CsRb2IrCl6 (Pmmn); r²SCAN+rVV10; field gradient Vzz (Ir): 0.73 ×10²¹ V/m²; field gradient's asymmetry (Ir): 0.03; quadrupole coupling size (Ir): 14.4 MHz; highest NQR line (Ir): 7.19 MHz
Ti2Mn2CoIrSi2 (P-4m2); DFT-r2SCAN; field gradient Vzz (Ir): 1.81 ×10²¹ V/m²; field gradient's asymmetry (Ir): 0.00; quadrupole coupling size (Ir): 35.7 MHz; highest NQR line (Ir): 17.8 MHz
OsSe$_2$Cl$_{12}$ (#43); r²SCAN+rVV10; field gradient Vzz (Os): 32.5 ×10²¹ V/m²; field gradient's asymmetry (Os): 0.62; quadrupole coupling size (Os): 677 MHz; highest NQR line (Os): 360 MHz
Co$_4$NiRh$_2$Pt$_2$ (#12); DFT-r2SCAN; field gradient Vzz (Pt): -1.46 ×10²¹ V/m²; field gradient's asymmetry (Pt): 0.95
AuNpN (#129); DFT-r2SCAN; field gradient Vzz (Au): 14.7 ×10²¹ V/m²; field gradient's asymmetry (Au): 0.00; quadrupole coupling size (Au): 194 MHz; highest NQR line (Au): 96.9 MHz
Sr7CaN3 (P3m1); r²SCAN+rVV10; field gradient Vzz (Ca): 0.90 ×10²¹ V/m²; field gradient's asymmetry (Ca): 0.00; quadrupole coupling size (Ca): 0.888 MHz; highest NQR line (Ca): 0.190 MHz; field gradient Vzz (N): -0.46 ×10²¹ V/m²; field gradient's asymmetry (N): 0.93
ZrRuIr2 (P4/mmm); DFT-r2SCAN; field gradient Vzz (Ru): 0.47 ×10²¹ V/m²; field gradient's asymmetry (Ru): 0.00
Ba$_2$AgAuBi$_2$ (#187); r²SCAN+rVV10; field gradient Vzz (Au): 32.5 ×10²¹ V/m²; field gradient's asymmetry (Au): 0.00; quadrupole coupling size (Au): 430 MHz; highest NQR line (Au): 215 MHz